Computed values

crystal & symmetry & case & functional & result \\
\hline
orthorhombic TiRuSi & Pnma, #62 & (001)-oriented surface, d$_{slab}$ = 7.2 Å & DFT-PBE & mean distance to the nearest neighbour 2.435 Å; distance between the film's outermost nuclei 5.721 Å; shortest distance between two atoms 2.343 Å \\
tetragonal HfTa$_2$C$_3$ & I4/mmm, #139 & Zr substitutional on Hf (ZrHf), dopant: Zr, 11.1% & DFT-r2SCAN & lattice constant a 3.198 Å; lattice constant c 13.54 Å; mean distance from the doped site to its 6 nearest neighbours 2.287 Å; change in volume per atom 0.164 % \\